Task: estimate the r2SCAN result for orthorhombic MoRu₃Sc₂ [Cmmm] (remark: metallic, and in good metals electrons carry most of the heat).
Answer: bulk over shear modulus 2.04, longitudinal sound speed 6.00 km/s, transverse sound speed 3.27 km/s, mean sound speed 3.64 km/s, Debye temperature 433 K and minimum lattice thermal conductivity 1.1 W/(m K)

Q: What does r2SCAN give for Th2N2Se [P-3m1]?
A: The bulk over shear modulus is 1.94, the longitudinal sound speed is 4.71 km/s, the transverse sound speed is 2.61 km/s, the mean sound speed is 2.90 km/s, the Debye temperature is 317 K and the minimum lattice thermal conductivity is 0.74 W/(m K).

Q: What does r2SCAN give for orthorhombic P₂SY₃ [Immm] (remark: metallic, and in good metals electrons carry most of the heat)?
A: The bulk over shear modulus is 1.42, the longitudinal sound speed is 6.35 km/s, the transverse sound speed is 3.83 km/s, the mean sound speed is 4.23 km/s, the Debye temperature is 448 K and the minimum lattice thermal conductivity is 0.98 W/(m K).

Q: What does r2SCAN give for orthorhombic CoH₈Na₅ [Cmmm]?
A: The bulk over shear modulus is 1.37, the longitudinal sound speed is 5.37 km/s, the transverse sound speed is 3.26 km/s, the mean sound speed is 3.60 km/s, the Debye temperature is 457 K and the minimum lattice thermal conductivity is 1.2 W/(m K).

Q: What does r2SCAN give for cubic Ir₃U [Pm3̄m] (remark: metallic, and in good metals electrons carry most of the heat)?
A: The bulk over shear modulus is 2.04, the longitudinal sound speed is 4.68 km/s, the transverse sound speed is 2.55 km/s, the mean sound speed is 2.84 km/s, the Debye temperature is 334 K and the minimum lattice thermal conductivity is 0.84 W/(m K).
Experiment gives it a Debye temperature of 293 K (AuCu3 type, polycrystal, calorimetric, low-temperature specific heat).

Q: What does r2SCAN give for tetragonal AgF₂MnSe [P4/mmm] (remark: metallic, and in good metals electrons carry most of the heat)?
A: The bulk over shear modulus is 2.14, the longitudinal sound speed is 4.57 km/s, the transverse sound speed is 2.45 km/s, the mean sound speed is 2.74 km/s, the Debye temperature is 321 K and the minimum lattice thermal conductivity is 0.82 W/(m K).

Task: estimate the r2SCAN+rVV10 result for tetragonal GeIn₂Te [I4̄2d].
Answer: bulk over shear modulus 2.18, longitudinal sound speed 3.63 km/s, transverse sound speed 1.94 km/s, mean sound speed 2.16 km/s, Debye temperature 202 K and minimum lattice thermal conductivity 0.41 W/(m K)

Task: estimate the r2SCAN result for tetragonal AlHf₆Sn [P4/mmm] (remark: metallic, and in good metals electrons carry most of the heat).
Answer: bulk over shear modulus 2.16, longitudinal sound speed 3.92 km/s, transverse sound speed 2.10 km/s, mean sound speed 2.34 km/s, Debye temperature 253 K and minimum lattice thermal conductivity 0.60 W/(m K)

Q: What does r2SCAN give for monoclinic CoYZn [C2/m] (remark: metallic, and in good metals electrons carry most of the heat)?
A: The bulk over shear modulus is 3.04, the longitudinal sound speed is 4.32 km/s, the transverse sound speed is 2.07 km/s, the mean sound speed is 2.32 km/s, the Debye temperature is 264 K and the minimum lattice thermal conductivity is 0.68 W/(m K).

Task: estimate the r2SCAN result for tetragonal Au₆GaIn [P4/mmm] (remark: metallic, and in good metals electrons carry most of the heat).
Answer: bulk over shear modulus 15.7, longitudinal sound speed 2.98 km/s, transverse sound speed 0.72 km/s, mean sound speed 0.82 km/s, Debye temperature 94 K and minimum lattice thermal conductivity 0.36 W/(m K)

Q: What does r2SCAN give for Sm3TlC [Pm-3m] (remark: metallic, and in good metals electrons carry most of the heat)?
A: The bulk over shear modulus is 1.29, the longitudinal sound speed is 4.17 km/s, the transverse sound speed is 2.57 km/s, the mean sound speed is 2.84 km/s, the Debye temperature is 287 K and the minimum lattice thermal conductivity is 0.60 W/(m K).

Q: What does r2SCAN give for orthorhombic Sm₂Tl [Pmmn] (remark: metallic, and in good metals electrons carry most of the heat)?
A: The bulk over shear modulus is 2.20, the longitudinal sound speed is 3.03 km/s, the transverse sound speed is 1.61 km/s, the mean sound speed is 1.80 km/s, the Debye temperature is 173 K and the minimum lattice thermal conductivity is 0.36 W/(m K).